Calculated properties

Q: What does DFT (PBEsol) give for Zr<sub>Ti</sub> in HfTiSi<sub>2</sub> (#31) (12.5% Zr)?
A: The electronic DOS in a window of about ±0.4 eV centered on the Fermi energy is 0.343 states/eV per atom.

Q: What does DFT (PBE) give for Bi<sub>S</sub> (site 3 of 6) in PdZrWS<sub>6</sub> (#8) (1 in 18)?
A: The electronic DOS in a window of about ±0.4 eV centered on the Fermi energy is 0.234 states/eV per atom.

Q: What does DFT (PBE) give for Si<sub>2</sub>CGe (#156)?
A: The electronic DOS in a window of about ±0.4 eV centered on the Fermi energy is 0.219 states/eV per atom.

Task: estimate the DFT (PBE) result for Zn<sub>Ag</sub><sup>0</sup> in Ag<sub>3</sub>Zn (#221) (32-atom cell).
Answer: electronic DOS in a window of about ±0.4 eV centered on the Fermi energy 0.278 states/eV per atom

Q: What does r2SCAN meta-GGA give for Ta<sub>4</sub>NbC<sub>5</sub> (#166)?
A: The electronic DOS in a window of about ±0.4 eV centered on the Fermi energy is 0.302 states/eV per atom.

Q: What does DFT (PBEsol) give for PtSeTe (#156) (remark: doubtful)?
A: The electronic DOS in a window of about ±0.4 eV centered on the Fermi energy is 0.332 states/eV per atom.

Q: What does DFT (PBEsol) give for C<sub>N</sub> (site 1 of 2) in Hf<sub>4</sub>AlN<sub>3</sub> (#194) (16.7% C)?
A: The electronic DOS in a window of about ±0.4 eV centered on the Fermi energy is 0.245 states/eV per atom.

Task: estimate the LDA (VWN) result for RhCo<sub>2</sub>NiAl<sub>4</sub> (#123).
Answer: electronic DOS in a window of about ±0.4 eV centered on the Fermi energy 0.484 states/eV per atom, near-E<sub>F</sub> spin polarization 5.46 % and highest spin moment of any atom 0.206 μB